We ran r²SCAN on CaAgAu₂Zn₄ (space group R3̄m) and found that its bare conduction-electron plasma energy E_p is 6.44 eV, its minimum unscreened plasma energy over polarizations is 4.34 eV, its lowest bulk plasmon energy is 7.42 eV, its −Re(ε)/Im(ε) at a wavelength of 633 nm is 1.1, its solar absorptance α_s (opaque) is 24 % and its visible light transmittance of a 10 nm film is 30 %.
When InAl2CrS6 (space group C2/c) is calculated with r²SCAN, the paramagnetic Curie temperature θ_p is 54 K.